{"compound": "Ru(0001), with a full layer of H in fcc hollows", "system": "reaction aniline → NHPh* + H* (by N-H scission), 1.01 nm² cell", "method": "r2SCAN+rVV10", "partial charge of the reacting Ru atom at the transition state from Bader analysis [e]": 0.35, "partial charge of the reacting N atom at the transition state from Bader analysis [e]": -1.08, "partial charge of the reacting H atom at the transition state from Bader analysis [e]": 0.12}